Simulation summary

Crystal & Space group & System & Functional & Result \\
\hline
Ta21Se4S3 & Cm & - & r²SCAN & energy of formation -0.42 eV per atom \\
KSrPaZrO6 & P2_1 & - & r²SCAN & net moment 0.00 μB per atom \\
CsCuMgTe2 & I-4m2 & Li_Mg & the study of a defect (r2SCAN+rVV10, against HSE06's band edges) & defect's formation energy in mid-gap, under the growth that favours it -0.37 eV \\
YBiO4 & P2/c & - & r2SCAN+rVV10 & net moment 0.00 μB per atom \\
PdBi3 & R-3m & - & r²SCAN & energy of formation -0.11 eV per atom \\
YPt & P6_3/mmc & - & r²SCAN & shear modulus 39 GPa; Young's modulus 103 GPa \\
GaBS2 & P63mc & - & r2SCAN+rVV10 & energy of formation -0.40 eV per atom \\
RuIr3Sn8 (111) & Pm-3m & - & r²SCAN & surface energy 0.84 J/m² \\
Ga2Ge2O7 & P21/c & carriers: electrons & HSE & electron mass in HSE06, in the lightest direction 0.32 mₑ; electron mass in HSE06, in the heaviest direction 0.34 mₑ; assured density-of-states mass of the electrons in HSE06 0.32 mₑ; complexity factor of the electrons in HSE06 1; assured complexity factor of the electrons in HSE06 1; least vertical distance from the electrons' band to the next, near its edge, in HSE06 2.22 eV \\
PtMo2O8 & Pnnm & - & HSE & theoretical least direct gap 3.59 eV; density 4.71 g/cm³; energy above competing phases 30 meV/atom \\
La9Rh2Te7 & Immm & - & r2SCAN+rVV10 & energy of formation -1.57 eV per atom \\
Zr4MoC4N & P6_3/mmc & - & r²SCAN & volume 12.2 Å³ per atom \\